Calculated properties

When a Ga vacancy near the interface of SiO₂ on the polar faces of Al₀.₂₅Ga₀.₇₅N (0.8 Å into the Al0.25Ga0.75N from interface 1, the metal face, (0001), of Al0.25Ga0.75N against SiO2, at a site bonded to 3 N + 1 O) is calculated with r²SCAN (remark: one site in one model; the defect moves or rebonds away from this site; includes a wider rearrangement of the stack; not converged with the cell's size; the same calculation in HSE06 missed its lab check), the effective U for charge state +2 is 0.34 eV.
We ran PBEsol + non-self-consistent spin-orbit coupling on rescaled r2SCAN geometries on a freestanding (100) thin film (t = 1.22 nm) of PtAl (P2₁3) (thickness: 10 atomic layers, both terminations: Al/Pt, cut 0.92 Å above the next Al/Pt layer, top-face adsorbate: O (ordered, 4.2 atoms/nm²), T: 300 K, current: in-plane <100> axis of lower conductance) (remark: not checked against measurements) and found that its conductance per unit width in the ballistic limit (Fermi energy shifted by -0.2 eV) is 4.22 G₀/nm, its conductance per unit width in the ballistic limit (Fermi energy shifted by -0.1 eV) is 3.93 G₀/nm, its conductance per unit width in the ballistic limit (Fermi energy shifted by +0.1 eV) is 2.81 G₀/nm and its conductance per unit width in the ballistic limit (Fermi energy shifted by +0.2 eV) is 2.96 G₀/nm.
When Mg- and W-codoped o-Hf₀.₅Zr₀.₅O₂ (Pca2₁), Mg at 6.25% and W at 6.25% of the cation sublattice (stress-free, single Hf₁₄Zr₁₄Mg₂W₂O₆₄ special quasirandom structure, lowest-barrier path found without constraints for polarization reversal in 32 formula units) is calculated with HSE06 on r2SCAN+rVV10 geometries, the calculated E_gap (at the transition state) is 4.3 eV.
We ran rev-vdW-DF2 on CH₃* + SiCl₂* formation from SiCl₂CH₃* on the (210) plane of HfSi with a terminating Si layer (unit cell edges b < c < a) and found that its d(C–Si) at the transition state for the bond being cleaved is 3.03 Å, its absolute value of the transition-state imaginary frequency, frozen slab is 83 cm-1, its transition-state net Bader charge of the adsorbate is -0.92 e and its ZPE correction to the forward barrier is -0.07 eV.
We ran HSE06-D3(BJ) on r2SCAN+rVV10 geometries on ZrSSe (S-Zr-Se from the top) on PtSe₂ halfway between AbC AbC and AbC BcA stacking (site letters run upward, cations lowercase and anions uppercase, layers constrained to equal in-plane lattice constants) (remark: not checked against measurements) and found that its potential step ΔV (upper minus lower vacuum) is 33.6 mV.
We ran r2SCAN+rVV10 on a single Co adatom on the Ta(110) surface whose outermost layer is one-quarter Ga (remark: the added element's arrangement is assumed) and found that its closest Ga separation at the energetically most favourable adsorption site is 2.36 Å, its height above the topmost atom of the clean surface at the most stable adsorption site is 1.29 Å, its Bader charge at the preferred adsorption site is -0.60 e and its unsigned Hirshfeld spin moment of the adatom in its ground-state adsorption site is 1.58 Bohr magnetons.
We ran LAK on r2SCAN geometries on an O atom (bonded to 2 In and 1 Ga at 1.85 to 2.16 Å) in amorphous InGaO_x (In/Ga = 1/1) (non-defective cell, melt-quench realization 7) (remark: such values missed their lab check; a learned potential made the glass) and found that its ¹⁷O quadrupole coupling C_Q (eQV_zz/h) is 5.34 MHz.
We ran RPBE//r2SCAN+rVV10 on the etch step (*Si)(*SiH)2Si• + F2(g) → (*Si)(*SiH)2SiF + F(g) (the dangling bond taking F from F2) on H-covered Si(110) with one adatom bound to each topmost Si (cell area 1.25 nm²) (remark: r2SCAN+rVV10 missed its lab check on barriers; no saddle was found; other bonds change too; semilocal DFT tends to lower or remove radicals' barriers) and found that its overall activation energy (maximum energy rise from any state to any later state, desorption included) is 3.44 eV.
When NiCp(NO) adsorbed on Al/Ni-terminated NiAl(110) precovered with 12.8 Al per nm² (0.94 nm² cell) is calculated with r2SCAN+rVV10//rev-vdW-DF2 (remark: the same calculation in rev-vdW-DF2 missed its lab check on clean surfaces; the surface itself rearranges), the adsorption energy E_ads (negative = bound) is -3.45 eV.
We ran r2SCAN ΔSCF on r2SCAN+rVV10 geometries on a surface Ga atom (bonded to 4 O, and to F of the adsorbate; 1.9 Å below the adsorbate-free surface's top heavy atom) beside reacted HF (split into F (on Ga) and H2O (with OH from the slab, with no bond to the surface)) on hydroxylated β-Ga2O3(010), with 5.8 terminal OH and 5.8 bridging OH per nm² (coverage 0.73 per nm²) (remark: its lab check passed, but had no case like this; its calibration, in a metal, may not carry over; other products may be lower) and found that its Ga 2p3/2 binding energy (referenced to the vacuum level of the adsorbate-free surface, calibrated to one measured line) is 1122.84 eV.
When a complex of a B-for-Mg substitution and a Li-for-Mg substitution in rocksalt MgO (charge +1, spin 1/2, about Cs symmetry, nucleus: O with 5 Mg at 2.01 to 2.06 Å, 3.07 Å from the atom with the most spin, mean of 2 alike) is calculated with HSE (remark: HSE06, which gave the structure, may spread the hole too far), the ¹⁷O isotropic hyperfine coupling constant is -3.47 MHz, the ¹⁷O anisotropic HFCC A_aniso (A∥ = A_iso + 2A_aniso) is -6.07 MHz, the ¹⁷O C_Q is 0.92 MHz, the quadrupole asymmetry parameter is 0.84, the spin-up minus spin-down electron count in the atom's Voronoi cell is 0.035 electrons and the s-orbital spin population in the atom's PAW sphere is 0.001 electrons.
We ran r2SCAN+rVV10 on the etch step *AlF2 + *O + HF(g) + H2O(g) → *AlF2-F + *O-H + H2O(g), where F is shared with Al (HF splitting its H-F bond over AlF2 and O, with H2O as the proton's relay) on amorphous Al2O3 with 7.2 F per nm² (at a site with one Al that starts bonded to F at 1.65, F at 1.72, O at 1.79 and O at 1.82 Å, 1.11 nm² cell) (remark: not checked against measurements; a higher saddle may lie on the way; one patch of a glass that a learned potential made; one site of one small amorphous model; other bonds change too; the barrier may be largely the molecule's release from another site; the molecule first splits at other atoms; the saddle covers only a later part of the step; the saddle covers only part of the step; the surface is metastable, as it has a lower form) and found that its activation barrier in the backward direction from an intermediate is 0.51 eV.
We ran r2SCAN on r2SCAN+rVV10 geometries on a surface Si atom (bonded to 3 O, and to F of the adsorbate; 0.8 Å below the adsorbate-free surface's top heavy atom) beside adsorbed atomic F on hydroxylated α-cristobalite SiO₂(101) (single silanols, 4.9 OH/nm²) (surface coverage 0.61 nm⁻²) (remark: at best metastable, as a reacted form is lower; a bond of the surface opens) and found that its ground-state Bader charge of Si is 3.25 e and its Q_Bader of Si (final state, incl. core-hole charge) is 3.54 e.
We ran r2SCAN+rVV10 with PBEsol's Born charges and ε∞ on perovskite CaTiO3 with 2 Na for Ca and 1 O vacancy in 8 formula units (lowest arrangement found, stress-free, space group P1, pseudocubic axes a ≤ b ≤ c, single domain at 0 K and fixed strain) (remark: this method missed its lab check; the perovskite cell's tilts and polarity may come from its cation order; seems to include a switch that may be irreversible; the cell is polar, so this may be a frozen ferroelectric's response; its force constants are noisier than usual; r2SCAN+rVV10 overestimates undoped CaTiO3's permittivity) and found that its P(1 MV/cm) − P(0) along c in the softer sense is 17.21 μC/cm² and its ESD at 1 MV/cm (along c, softer polarity) is 3.99 J/cm³.
When the reaction Al(CH3)3* → Al(CH3)2* + CH3* on Ru(10-15) precovered with 7.4 CH3 per nm² (1.35 nm² cell) is calculated with harmonic transition-state theory on RPBE//rev-vdW-DF2 (remark: a bond is so stretched that an adsorbate may be little more than its pieces; the layer rearranges into a higher form than its reference, and a lower one may exist; an adsorbed state may be short-lived; may be too fast, as any rise to the separated fragments isn't counted; the reactant is unbound in this method, so this means little), the log10(k_f/s⁻¹) at 200 °C is 11.7, the log10(k_f/s⁻¹) at 300 °C is 11.9 and the log10(k_f/s⁻¹) at 400 °C is 12.0.
We ran harmonic transition-state theory on rev-vdW-DF2 on the reaction Ti(N(CH3)2)2Cl2* → Ti(N(CH3)2)Cl2* + N(CH3)2* on Al-terminated Al3Ti(110) precovered with 8.6 Cl per nm² (supercell area of 1.4 nm²) (remark: this method missed its lab check on clean surfaces' barriers; the surface itself rearranges; the program warned about an electronic state; may include a further rebuilding of the surface; the layer is metastable; only an estimate, as no saddle converged; may be too fast, as any rise to the separated fragments isn't counted) and found that its log10(k_f/s⁻¹) at 200 °C is -21.3, its log10(k_f/s⁻¹) at 300 °C is -14.9, its log10(k_f/s⁻¹) at 400 °C is -10.4 and its log10 of the reactive sticking probability at 300 °C, assuming no blocking by the layer is -27.7.
When a complex of a C-for-Si substitution and a N vacancy defect in β-Si₃N₄ (3-fold Si-coordinated N site, mean distance 1.74 Å, total magnetic moment 0 μB for q = -1 and 1 μB for q = -2, metastable configuration for q = -1) is calculated with DD-r2SCAN (remark: such values missed their lab check), the emission FWHM at 0 K for electron capture in charge state -1 is 0.67 eV and the emission FWHM at 0 K for hole capture in charge state -2 is 0.66 eV.
We ran r²SCAN on nitrogen substituting for oxygen together with added hydrogen near the amorphous Al₂O₃/amorphous In₃GaZn₂O₈ interface (2.4 Å into the a-In₃GaZn₂O₈ from interface 1) (remark: one site in one model; includes a wider rearrangement of the stack; the passivant doesn't stay bonded at the defect; its depth differs with its charge; not checked against measurements) and found that its energy required to remove the H atom to a free neutral atom at fixed defect charge +4 is 3.05 eV.
When the transition state in the aqueous cleavage of the Hf-O bond of Hf(OH)3-OZr(OH)3 (a cluster model of doped or mixed HfO2) by water (3 further explicit waters, in pure water, hydrolysis; at this point: Hf-O breaks) is calculated with B3LYP-D4/C-PCM, the magnitude of the unstable-mode frequency is 74 cm-1.
When Ge on Zr's site in monoclinic ZrO2 (P21/c) (neutral, 1e20 defects/cm³, averaged over directions) is calculated with HSE06 (partly with r2SCAN force constants) + T-matrix and Boltzmann transport (remark: the same calculation in r2SCAN missed its lab check; the host's anharmonic force constants fit less well than usual), the phononic thermal conductivity k_ph at 200 K is 13.7 W/(m K), the phononic thermal conductivity k_ph at 400 K is 7.13 W/(m K) and the phononic thermal conductivity k_ph at 600 K is 5.07 W/(m K).
We ran PBE0-D3(BJ)//ωB97X-D3(BJ) on the gas-phase abstraction Sc(Me-amd)Cp2 + OH → Sc(CH3NC(CH3)NCH2)Cp2 + H2O (Me-amd: N,N'-dimethylacetamidinate) (remark: the same calculation in ωB97M-V missed its lab check on transition metals' reaction enthalpies) and found that its enthalpy of reaction at 298 K is -137.4 kJ/mol.
We ran rev-vdW-DF2 on the dissociation step *Ru(CO)₄ → *Ru(CO)₃ + *CO on the (110) facet of RuAl terminated by both Al and Ru (remark: the barrier may be far too high, as the path may not begin at the reactant's lowest pose; it probably has a faster way to split; the saddle is mainly another motion than the bond's breaking; further bonds break past the saddle) and found that its d(Ru–O) at the transition state for the bond being cleaved is 3.60 Å, its absolute value of the transition-state imaginary frequency, frozen slab is 111 cm-1, its transition-state net Bader charge of the adsorbate is -1.57 e and its ZPE correction to the forward barrier is 0.02 eV.
When gaseous C6F12O (name: perfluoro(2-methyl-3-pentanone)) is calculated with G0W0@ωB97X-D3(BJ)//ωB97X-D3(BJ) (remark: not checked against measurements), the binding energy of occupied level 19, counted from the highest, with levels of like energy grouped is 24.4 eV, the binding energy of occupied level 20, counted from the highest, with levels of like energy grouped is 24.9 eV, the binding energy of occupied level 21, counted from the highest, with levels of like energy grouped is 26.6 eV, the binding energy of occupied level 22, counted from the highest, with levels of like energy grouped is 27.6 eV, the binding energy of occupied level 23, counted from the highest, with levels of like energy grouped is 34.8 eV and the binding energy of occupied level 24, counted from the highest, with levels of like energy grouped is 39.2 eV.
We ran r²SCAN on a Ta-for-Ga substitution in CuAu-type InGaAs₂ (In and Ga in alternate (001) planes (the real alloy is mostly random), charge +2, atom: Ga with 4 As at 2.46 to 2.56 Å, 4.2 Å from the defect) and found that its ground-state Bader charge of Ga is 0.68 e and its Ga Bader charge variation ΔQ with respect to the perfect lattice is 0.00 e.